Calculated properties

FeZn2 (No. 63) was studied in DFT-PBEsol, where its longitudinal speed of sound in a polycrystal equals 4.939 km/s, its transverse speed of sound in a polycrystal equals 2.565 km/s and its elastic Debye temperature equals 367.1 K. Within r2SCAN+SOC, CeScSi (No. 139) ((001) plane strained biaxially by -3%, remaining dimensions unchanged) is found to have a magnetic moment of 0.59 μB per atom.